Calculated properties

Q: What does DFT (PBEsol) give for NbNiO4(001) (space group No. 12) (film thickness 12.2 Å)?
A: The magnetic moment per atom is 0.10 μB per atom.

Q: What does DFT (PBEsol) give for Cs2TeCl4Br2(101) (space group No. 139) (film thickness 12.2 Å)?
A: The specific surface energy is 0.06 J/m2.

Task: estimate the r2SCAN meta-GGA result for the (110) surface of PdNiCu (space group I4mm) (7.5 Å film).
Answer: average nearest-neighbor distance ⟨dNN⟩ 2.445 angstrom, distance between the top and bottom atomic planes of the slab 5.856 angstrom and closest atom–atom distance 2.405 angstrom

Task: estimate the HSE06 hybrid DFT result for cadmium incorporated on the gold sublattice in Au2Ca2Ba (space group No. 139) (1 of 10 replaced).
Answer: substitutional energy 0.99 eV

Task: estimate the PET-MAD-S 1.6+D3(BJ) (machine-learned potential) result for Rb3TeF (space group No. 221).
Answer: bulk modulus K 22 GPa

Q: What does r2SCAN+D3(BJ) give for chlorine incorporated on the sulfur sublattice in In4Se3S (space group No. 186) (1 of 6 replaced)?
A: The lattice parameter a is 3.998 angstrom, the cell length c is 33.46 angstrom, the mean dopant-site bond length (CN = 3) is 2.732 angstrom and the lattice volume change on a per-atom basis is 0.509 %.

Task: estimate the r2SCAN meta-GGA result for Ni8Ti3Zr (space group No. 71).
Answer: mean interatomic distance between zirconium and its 10 nearest neighbouring atoms 2.617 angstrom

Q: What does DFT-LDA give for a neutral Si-on-Mg antisite in Mg3RhAl3Si2 (space group P31m) (54-atom cell)?
A: The electronic density of states near the Fermi level (within about 0.4 eV) is 0.335 states/eV per atom.

Q: What does r2SCAN meta-GGA give for PbSnGa6Pt4Ba4 (space group No. 1)?
A: The theoretical density is 8.648 g/cm^3, the average nearest-neighbor distance ⟨dNN⟩ is 2.804 angstrom, the lattice parameter a is 6.583 angstrom, the unit-cell parameter b is 8.579 angstrom, the cell length c is 8.605 angstrom and the mean interatomic distance between tin and its 6 nearest neighbouring atoms is 2.867 angstrom.

Q: What does DFT (PBEsol) give for the (100) surface of AgCu2Al4 (space group I4mm) (6.9 Å film) (remark: doubtful: the cell's symmetry or starting geometry may have kept it from a lower structure)?
A: The electronic density of states near the Fermi level (within about 0.2 eV) is 0.387 states/eV per atom.

Q: What does DFT (PBEsol) give for Lu2GaInO6 (space group No. 12)?
A: The modulus of rigidity (Hill average) is 84.99 GPa, the Young's modulus E in the Hill approximation is 222.1 GPa, the frequency of the highest optical mode at Γ in the computed cell is 641.6 cm^-1, the ΔE_mix vs. Cmcm GaLuO3 and Cmcm InLuO3 is 11.72 meV atom⁻¹, the isotropic Poisson ratio (VRH) is 0.306 and the polycrystalline P-wave velocity is 5.716 km s⁻¹.

Q: What does DFT (PBEsol) give for the (11-20) surface of KLiS (space group P63/mmc) (8.3 Å film)?
A: The electron affinity is 1.78 eV.